DFT results

We ran DFT-PBEsol on Mo_Ni^0 in MoRu2Ni in P4/mmm (32-atom simulation cell) and found that its mean density of states in a window of roughly ±0.4 eV centred on EF is 0.825 states/eV per atom.
We ran rev-vdW-DF2 on Zr3TiSb2As2 in P3m1 and found that its mean density of states in a window of roughly ±0.4 eV centred on EF is 0.397 states/eV per atom.
We ran DFT (r2SCAN) on Ba_i^0 in Ba2Mg4Sn3Sb in P-4m2 (30-atom simulation cell) and found that its mean density of states in a window of roughly ±0.4 eV centred on EF is 0.174 states/eV per atom.
We ran DFT (r2SCAN) on Hf2Nb4CN5 in P3m1 and found that its mean density of states in a window of roughly ±0.4 eV centred on EF is 0.299 states/eV per atom.
We ran DFT (r2SCAN) on Sb_Al in Al in I4/mmm (site fraction 1/36) and found that its mean density of states in a window of roughly ±0.4 eV centred on EF is 0.363 states/eV per atom.
When In3Bi3Se3S5 in P1 is calculated with DFT-PBEsol, the mean density of states in a window of roughly ±0.4 eV centred on EF is 0.245 states/eV per atom and the In3Bi3Se8–In3Bi3S8 mixing energy (R-3m endmembers as reference) is 3.848 meV atom⁻¹.
We ran DFT-PBEsol on Te_As (6-fold site) in WAs2 in C2/m (site fraction 1/24) and found that its mean density of states in a window of roughly ±0.4 eV centred on EF is 0.418 states/eV per atom.
We ran hybrid DFT (HSE06) on La2Pt3InGe4 in P-4m2 and found that its mean density of states in a window of roughly ±0.4 eV centred on EF is 0.275 states/eV per atom.